{"formula": "wurtzite CdSe (P63mc) with Br on 1.39% of the Se sites (2.4×10²⁰ cm⁻³)", "case": "periodic array of neutral dopants, at the undoped r2SCAN+rVV10 lattice, no spin-orbit coupling", "xc": "r2SCAN", "remark": "not checked against measurements", "electron Fermi energy referenced to the conduction band edge [eV]": 0.806}
{"formula": "GaP (F-43m) with 6.25% of the Ga atoms replaced by Ge (1.5×10²¹ cm⁻³)", "case": "neutral dopants on a regular lattice, r2SCAN cell of the dopant-free crystal, SOC off", "xc": "r2SCAN", "remark": "not checked against measurements; the sampled k-points may miss some valleys", "E_F − E_CBM of the pure host at equal electron concentration with a homogeneous compensating background charge [eV]": 0.313}
{"formula": "F-doped α-Ga₂O₃ (space group R-3c), 1.04% F on the O sublattice, 6.5×10²⁰ cm⁻³", "case": "neutral dopants on a regular lattice, r2SCAN cell of the dopant-free crystal, SOC off", "xc": "LAK on r2SCAN geometries", "remark": "not checked against measurements", "ε_F − ε_c for rigid undoped-host bands at matched electron concentration [eV]": 0.864, "DOS at the Fermi level in the rigid-band approximation (undoped host, same electron density) [per eV per cm³]": 1.3e+21}
{"formula": "crystalline InGaZnO₄ (R3m) at a substitutional Br doping level of 1.4×10²¹/cm³ (O-site fraction 2.78%)", "case": "Ga and Zn each in their own layers, supercell of neutral dopants, m dopant site with 1 Ga and 3 Zn nearest neighbors, lattice constants from undoped r2SCAN, SOC not included", "xc": "r2SCAN", "remark": "not checked against measurements", "electron Fermi energy referenced to the conduction band edge [eV]": 1.338}
{"formula": "AlAs (F-43m) with 6.25% of the As atoms replaced by S (1.4×10²¹ cm⁻³)", "case": "neutral dopants on a regular lattice, r2SCAN cell of the dopant-free crystal, SOC off", "xc": "r2SCAN", "remark": "not checked against measurements", "electron Fermi energy referenced to the conduction band edge [eV]": 0.483}
{"formula": "InAlP₂ (P-4m2) at a substitutional Si doping level of 1.4×10²¹/cm³ (12.5% of In positions)", "case": "ordered alloy, neutral dopants in a periodic supercell, undoped r2SCAN lattice parameters, without SOC", "xc": "r2SCAN", "remark": "not checked against measurements; the Fermi level is uncertain; the sampled k-points may miss some valleys", "electron Fermi energy referenced to the conduction band edge [eV]": 0.357}
{"formula": "InN (P63mc) with Sn on 6.25% of the In sites (2.0×10²¹ cm⁻³)", "case": "periodic array of neutral dopants, at the undoped r2SCAN lattice, no spin-orbit coupling", "xc": "LAK on r2SCAN geometries", "remark": "not checked against measurements", "electron Fermi energy referenced to the conduction band edge [eV]": 2.023}